crystal; space group; case; method; result
RbKAuSb; P2₁/m, no. 11; on the lattice of RbKAuAs; HSE06 hybrid DFT; calculated E_gap 1.5 eV
TiAs₂O₆H₂; P-3, no. 147; on the lattice of TiAs2O6F2; SevenNet-0+D3(BJ) (machine-learned potential); lowest Γ-point phonon frequency excluding acoustic modes (imaginary reported as negative) 91.21 cm⁻¹